Simulation summary

Crystal	Symmetry	Theory	Result
MnCrS₄	C2/m	r2SCAN+rVV10	mean Bader charge (Mn) 1.32 e; mean Bader charge (Cr) 1.38 e; mean Bader charge (S) -0.67 e
Hf₂Cu₇	C2/m	r²SCAN	mean Bader charge (Hf) 1.61 e; mean Bader charge (Cu) -0.46 e
Mn₂Ni₉Zn	P4/mmm	r²SCAN	mean Bader charge (Mn) 0.69 e; mean Bader charge (Ni) -0.19 e; mean Bader charge (Zn) 0.31 e
SrP₂O₆	P2₁/c	r²SCAN	mean Bader charge (Sr) 1.74 e; mean Bader charge (P) 3.86 e; mean Bader charge (O) -1.58 e
Sc3Pd12Al	P4/mmm	r²SCAN	mean Bader charge (Sc) 1.66 e; mean Bader charge (Pd) -0.56 e; mean Bader charge (Al) 1.69 e
Sr2Pt12Ge7	P-6	r²SCAN	mean Bader charge (Sr) 1.41 e; mean Bader charge (Pt) -0.58 e; mean Bader charge (Ge) 0.59 e
Zr₉Pd₁₁	I4/m	r²SCAN	mean Bader charge (Zr) 1.65 e; mean Bader charge (Pd) -1.35 e
SrPu₂S₄	Cmcm	r2SCAN+rVV10	mean Bader charge (Sr) 1.55 e; mean Bader charge (Pu) 1.82 e; mean Bader charge (S) -1.30 e
C₄H₅N₂O₃P	P2₁/c	r2SCAN+rVV10	mean Bader charge (C) 0.40 e; mean Bader charge (H) 0.35 e; mean Bader charge (P) 3.70 e; mean Bader charge (O) -1.49 e; mean Bader charge (N) -1.28 e
Li₅Sn₂	R3̄m	r²SCAN	mean Bader charge (Li) 0.85 e; mean Bader charge (Sn) -2.13 e
Sc2C	Fd-3m	r²SCAN	mean Bader charge (Sc) 1.46 e; mean Bader charge (C) -2.31 e
Ba₂Mg₂GeSi	P4mm	r²SCAN	mean Bader charge (Ba) 1.14 e; mean Bader charge (Mg) 1.48 e; mean Bader charge (Ge) -2.59 e; mean Bader charge (Si) -2.65 e
La₂CuInS₅	Pnma	r²SCAN	mean Bader charge (La) 1.92 e; mean Bader charge (Cu) 0.48 e; mean Bader charge (In) 1.42 e; mean Bader charge (S) -1.15 e
Zr₂RhGe₂	P4/mbm	r²SCAN	mean Bader charge (Zr) 1.44 e; mean Bader charge (Rh) -1.07 e; mean Bader charge (Ge) -0.91 e
C₂₀H₂₂N₂O	P1	r2SCAN+rVV10	mean Bader charge (C) 0.12 e; mean Bader charge (H) 0.06 e; mean Bader charge (O) -1.28 e; mean Bader charge (N) -1.29 e
K₂Hf₃OF₁₂	R3̄m	r²SCAN	mean Bader charge (K) 0.92 e; mean Bader charge (Hf) 2.90 e; mean Bader charge (O) -1.31 e; mean Bader charge (F) -0.77 e
GdSiI	P3̄m1	r2SCAN+rVV10	mean Bader charge (Gd) 1.55 e; mean Bader charge (Si) -0.89 e; mean Bader charge (I) -0.67 e
K₂PbO₃	Pnma	r²SCAN	mean Bader charge (K) 0.84 e; mean Bader charge (Pb) 1.91 e; mean Bader charge (O) -1.20 e
HfIr2	I41/amd	r²SCAN	mean Bader charge (Hf) 1.80 e; mean Bader charge (Ir) -0.90 e
Zr₄W₂Al₃C₃	C2/c	r²SCAN	mean Bader charge (Zr) 1.55 e; mean Bader charge (W) 0.17 e; mean Bader charge (Al) -0.29 e; mean Bader charge (C) -1.90 e
SrCa₃Mg	Pm3̄m	r²SCAN	mean Bader charge (Sr) 0.90 e; mean Bader charge (Ca) 0.68 e; mean Bader charge (Mg) -2.94 e
Ta₃C₂As	P6₃/mmc	r²SCAN	mean Bader charge (Ta) 1.73 e; mean Bader charge (C) -2.00 e; mean Bader charge (As) -1.19 e
Cd₄SiSe₆	Cc	r2SCAN+rVV10	mean Bader charge (Cd) 0.84 e; mean Bader charge (Si) 2.30 e; mean Bader charge (Se) -0.94 e
skutterudite IrP₃	Im3̄	r²SCAN	mean Bader charge (Ir) -0.08 e; mean Bader charge (P) 0.03 e
Sr₂Cu₃AuSb₄	P4̄m2	r²SCAN	mean Bader charge (Sr) 1.44 e; mean Bader charge (Cu) -0.12 e; mean Bader charge (Au) -0.74 e; mean Bader charge (Sb) -0.45 e
ScMn11B	P1	r²SCAN	mean Bader charge (Sc) 1.56 e; mean Bader charge (Mn) -0.04 e; mean Bader charge (B) -1.16 e
C₅H₃Cl₂NS₅	P1̄	r2SCAN+rVV10	mean Bader charge (C) 0.25 e; mean Bader charge (H) 0.08 e; mean Bader charge (N) -1.29 e; mean Bader charge (S) 0.04 e; mean Bader charge (Cl) -0.18 e
EuMn2O8	P-3m1	r2SCAN+rVV10	mean Bader charge (Eu) 2.09 e; mean Bader charge (Mn) 2.09 e; mean Bader charge (O) -0.78 e
IrSiS	P2₁	r²SCAN	mean Bader charge (Ir) -0.78 e; mean Bader charge (Si) 1.50 e; mean Bader charge (S) -0.73 e
Au₄Al	Cmmm	r²SCAN	mean Bader charge (Au) -0.53 e; mean Bader charge (Al) 2.12 e
PdCuAuIn	F-43m	r²SCAN	mean Bader charge (Pd) -0.42 e; mean Bader charge (Cu) 0.25 e; mean Bader charge (Au) -0.66 e; mean Bader charge (In) 0.82 e
C₂₀H₁₆N₄O₄	P1̄	r2SCAN+rVV10	mean Bader charge (C) 0.36 e; mean Bader charge (H) 0.21 e; mean Bader charge (O) -1.26 e; mean Bader charge (N) -1.37 e